First-principles data

Within DFT (LDA), In₄Pt₃IrSr₂ (P-4m2) (under 6 GPa) (remark: doubtful) is found to have a density of electronic states g(E) within roughly 0.2 eV on either side of the Fermi level of 0.494 states/eV per atom.
Within r2SCAN+SOC, SnHf₂O (Fdd2) is found to have a density of electronic states g(E) within roughly 0.2 eV on either side of the Fermi level of 0.239 states/eV per atom.
HgPbSe₂ (C2/m) was studied in DFT (LDA), where its density of electronic states g(E) within roughly 0.2 eV on either side of the Fermi level equals 0.136 states/eV per atom.
Within SCAN, Hf₄N₃ (R-3m) is found to have a density of electronic states g(E) within roughly 0.2 eV on either side of the Fermi level of 0.326 states/eV per atom.
PbIr (P6₃/mmc) was studied in DFT (LDA), where its density of electronic states g(E) within roughly 0.2 eV on either side of the Fermi level equals 0.514 states/eV per atom and its ⟨vF⟩ equals 5.835 10⁵ m/s.
Within rSCAN, PtNiCu2Al6 (P3m1) is found to have a density of electronic states g(E) within roughly 0.2 eV on either side of the Fermi level of 0.175 states/eV per atom.
Pt₂Co₃ (P-3m1) was studied in DFT (LDA), where its density of electronic states g(E) within roughly 0.2 eV on either side of the Fermi level equals 2.720 states/eV per atom and its largest atomic spin magnetic moment equals 0.000 μB.
Within rev-vdW-DF2, NbMo2Se4Te2 (P-6m2) (+0.8% uniaxial strain along [11-20]) is found to have a density of electronic states g(E) within roughly 0.2 eV on either side of the Fermi level of 0.451 states/eV per atom, a spin polarisation near the Fermi level of -5.78 %, a largest atomic spin magnetic moment of 0.207 μB, a strain-induced change in total energy of 0.286 meV per atom and a σ (uniaxial, tension positive) of 0.374 GPa.
NiPt₄RuSi₄ (Amm2) ([100] axis strained uniaxially by +1%) was studied in r2SCAN+SOC, where its density of electronic states g(E) within roughly 0.2 eV on either side of the Fermi level equals 0.456 states/eV per atom, its strain-induced change in total energy equals 0.949 meV per atom and its σ (uniaxial, tension positive) equals 2.022 GPa.
NiHfSi₃ (Cmmm) was studied in DFT (PBEsol), where its density of electronic states g(E) within roughly 0.2 eV on either side of the Fermi level equals 0.190 states/eV per atom, its Hill shear modulus equals 95.07 GPa, its Hill Young's modulus EH equals 238.6 GPa, its Hill-averaged Poisson ratio equals 0.255, its speed of sound (longitudinal, polycrystalline) equals 6.276 km/s and its isotropic aggregate VS equals 3.600 km/s.
Ga₂Cu₂Sr (P4/nmm) was studied in DFT (LDA), where its density of electronic states g(E) within roughly 0.2 eV on either side of the Fermi level equals 0.464 states/eV per atom.
ordered Hf₁.₅Zr₀.₅OTe (P3m1) (in the unit cell of Hf₃ZrC₂Te₂) was studied in hybrid DFT (HSE06), where its density of electronic states g(E) within roughly 0.2 eV on either side of the Fermi level equals 0.457 states/eV per atom.